First-principles data

the bimolecular gas-phase exchange NbF5 + GeH4 → NbHF4 + GeH3F was studied in CCSD(T)//ωB97X-D3(BJ) (remark: not checked against measurements; the saddle lies below the separated products; its basis overbinds saddles with such heavy atoms, so the barrier is probably too low), where its 298 K activation enthalpy for the singlet channel measured from the separated-reactant asymptote equals 101.2 kJ mol⁻¹.
Within PW6B95-D3(BJ)//ωB97X-D3(BJ), the gas-phase protolysis Ni(Me-amd)2 + HCOOH → Ni(Me-amd)(HCOO) + HMe-amd (HMe-amd: N,N'-dimethylacetamidine, Me-amd: N,N'-dimethylacetamidinate) (remark: the same calculation in ωB97M-V missed its lab check on activation energies; the saddle lies below the separated products; spin-contaminated) is found to have a 298 K activation enthalpy for the singlet channel measured from the separated-reactant asymptote of -37.3 kJ mol⁻¹.
Al(CH3CH(CH3)O)(CH3)2(g) + CH3OH(g) → Al(CH3O)(CH3)2(g) + CH3CH(CH3)OH(g) was studied in r2SCAN-D4//ωB97X-D3(BJ) (remark: the same calculation in ωB97M-V missed its lab check on activation energies; the saddle lies below the separated products), where its 298 K activation enthalpy for the singlet channel measured from the separated-reactant asymptote equals -75.9 kJ mol⁻¹.
Within CCSD(T)//ωB97X-D3(BJ), the gas-phase oxidative-addition pathway from MoCl4 + H2S to MoH(SH)Cl4 (remark: the same calculation in ωB97M-V missed its lab check on activation energies; its basis overbinds saddles with such heavy atoms, so the barrier is probably too low) is found to have a 298 K activation enthalpy for the singlet channel measured from the separated-reactant asymptote of 98.3 kJ mol⁻¹.
the bimolecular gas-phase exchange MoF5 + SiH(CH3)3 → MoHF4 + SiF(CH3)3 was studied in PW6B95-D3(BJ)//ωB97X-D3(BJ) (ωB97X-V for some structures) (remark: not checked against measurements), where its activation enthalpy at 298 K relative to the separated reactants on the doublet surface equals 3.3 kJ mol⁻¹.
Within r2SCAN-D4//ωB97X-D3(BJ), the gas-phase proton-transfer reaction Mo(NH2)2F4 + NH3 → Mo(NH2)3F3 + HF (remark: the same calculation in ωB97M-V missed its lab check on activation energies) is found to have a 298 K activation enthalpy for the singlet channel measured from the separated-reactant asymptote of 44.7 kJ mol⁻¹.
Within r2SCAN-D4//ωB97X-D3(BJ), O + B(CH3)3 → OH + B(CH2)(CH3)2 (abstraction, gas phase) (remark: the same calculation in ωB97M-V missed its lab check on activation energies) is found to have a Δ‡H at 298 K (triplet PES, referenced to separated reactants) of -25.6 kJ mol⁻¹.
Si(OCH3)4 + OH → Si(OCH2)(OCH3)3 + H2O (abstraction, gas phase) was studied in r2SCAN-D4//ωB97X-D3(BJ) (remark: the same calculation in ωB97M-V missed its lab check on activation energies), where its activation enthalpy at 298 K relative to the separated reactants on the doublet surface equals -43.3 kJ mol⁻¹.
the protonolysis channel of the gas-phase RhCl(CO)2 + CH3C(O)OH reaction leading to Rh(CH3C(O)O)(CO)2 + HCl was studied in CCSD(T)//ωB97X-D3(BJ) (remark: the same calculation in ωB97M-V missed its lab check on activation energies; its basis overbinds saddles with such heavy atoms, so the barrier is probably too low), where its 298 K activation enthalpy for the singlet channel measured from the separated-reactant asymptote equals -29.1 kJ mol⁻¹.
the gas-phase abstraction Ru(cod)(CO)3 + Cl → Ru(cyclo[CH2CH2CHCHCH2CHCHCH])(CO)3 + HCl (cod: 1,5-cyclooctadiene) was studied in PBE0-D3(BJ)//ωB97X-D3(BJ) (remark: the same calculation in ωB97M-V missed its lab check on activation energies), where its activation enthalpy at 298 K relative to the separated reactants on the doublet surface equals -71.1 kJ mol⁻¹.
the silyl-transfer reaction Al(CH3)2Cl + Si2Cl6 → Al(SiCl3)(CH3)Cl + SiCl3CH3 in the gas phase was studied in ωB97M-V//ωB97X-D3(BJ) (remark: not checked against measurements), where its 298 K activation enthalpy for the singlet channel measured from the separated-reactant asymptote equals 99.3 kJ mol⁻¹.
Within PW6B95-D3(BJ)//ωB97X-D3(BJ), the gas-phase protolysis MoCl2I2 + HI → MoClI3 + HCl (remark: the same calculation in ωB97M-V missed its lab check on activation energies; part of the path wasn't followed, so the barrier may be higher) is found to have a Δ‡H at 298 K (triplet PES, referenced to separated reactants) of 34.5 kJ mol⁻¹.
Within r2SCAN-D4//ωB97X-D3(BJ), the gas-phase proton-transfer reaction SiClI(CH3)2 + HI → SiClI2CH3 + CH4 (remark: the same calculation in ωB97M-V missed its lab check on activation energies) is found to have a 298 K activation enthalpy for the singlet channel measured from the separated-reactant asymptote of 169.1 kJ mol⁻¹.
the gas-phase ligand exchange SiH2(CH3)(N(CH3)2) + SiH4 → SiH3N(CH3)2 + SiH3CH3 was studied in ωB97M-V//ωB97X-D3(BJ) (remark: not checked against measurements), where its 298 K activation enthalpy for the singlet channel measured from the separated-reactant asymptote equals 258.9 kJ mol⁻¹.
Within PW6B95-D3(BJ)//ωB97X-D3(BJ), the gas-phase proton-transfer reaction In(CH3)3 + CH3SH → In(CH3S)(CH3)2 + CH4 (remark: the same calculation in ωB97M-V missed its lab check on activation energies) is found to have a 298 K activation enthalpy for the singlet channel measured from the separated-reactant asymptote of 35.2 kJ mol⁻¹.
the bimolecular gas-phase exchange AlH2F + SiH4 → AlH3 + SiH3F was studied in ωB97M-V//ωB97X-D3(BJ) (remark: not checked against measurements; the saddle lies below the separated products), where its 298 K activation enthalpy for the singlet channel measured from the separated-reactant asymptote equals 50.4 kJ mol⁻¹.
the bimolecular gas-phase exchange HfCl4 + GeH4 → HfHCl3 + GeH3Cl was studied in CCSD(T)//ωB97X-D3(BJ) (remark: not checked against measurements; its basis overbinds saddles with such heavy atoms, so the barrier is probably too low), where its 298 K activation enthalpy for the singlet channel measured from the separated-reactant asymptote equals 145.0 kJ mol⁻¹.
Within r2SCAN-D4//ωB97X-D3(BJ), the gas-phase abstraction GeCl4 + GeH3 → GeCl3 + GeH3Cl (remark: the same calculation in ωB97M-V missed its lab check on activation energies) is found to have an activation enthalpy at 298 K relative to the separated reactants on the doublet surface of 7.3 kJ mol⁻¹.
Within PW6B95-D3(BJ)//ωB97X-D3(BJ), the gas-phase reaction of SiCl2(CH3)(N(CH3)2) with HCl giving SiCl3N(CH3)2 and CH4 (remark: the same calculation in ωB97M-V missed its lab check on activation energies) is found to have a 298 K activation enthalpy for the singlet channel measured from the separated-reactant asymptote of 180.5 kJ mol⁻¹.
Within ωB97M-V//ωB97X-D3(BJ), the gas-phase reaction of cobalt acetylacetonate, Co(acac)2, with atomic oxygen to form Co(CH3C(O)CHC(CH2)O)(acac) and OH (acac: acetylacetonate) (remark: this method missed its lab check on activation energies) is found to have an activation enthalpy at 298 K (from separated reactants, sextet path) of 19.7 kJ/mol.
Within ωB97M-V//ωB97X-D3(BJ), the gas-phase proton-transfer reaction RhCl3F3 + HCl → RhCl4F2 + HF (remark: this method missed its lab check on activation energies; a ground state's spin is unsure; a species has a lower, rearranged form) is found to have an enthalpic barrier on the quartet potential energy surface at 298 K with respect to infinitely separated reactants of -30.5 kJ mol⁻¹.
the gas-phase protolysis PtH2(MeCp)(CH3) + H2 → PtH3(MeCp) + CH4 was studied in ωB97M-V//ωB97X-D3(BJ) (remark: this method missed its lab check on activation energies; part of the path wasn't followed, so the barrier may be higher), where its 298 K activation enthalpy for the singlet channel measured from the separated-reactant asymptote equals 191.0 kJ mol⁻¹.
the gas-phase proton-transfer reaction Ti(NH2)2I2 + NH3 → Ti(NH2)3I + HI was studied in PW6B95-D3(BJ)//ωB97X-D3(BJ) (remark: the same calculation in ωB97M-V missed its lab check on activation energies; the saddle lies below the separated products), where its 298 K activation enthalpy for the singlet channel measured from the separated-reactant asymptote equals 51.5 kJ mol⁻¹.
the protonolysis channel of the gas-phase ReF6 + HN(CH3)2 reaction leading to Re(N(CH3)2)F5 + HF was studied in PBE0-D3(BJ)//ωB97X-D3(BJ) (remark: the same calculation in ωB97M-V missed its lab check on activation energies; strong spin-orbit coupling is left out), where its activation enthalpy at 298 K relative to the separated reactants on the doublet surface equals 26.9 kJ mol⁻¹.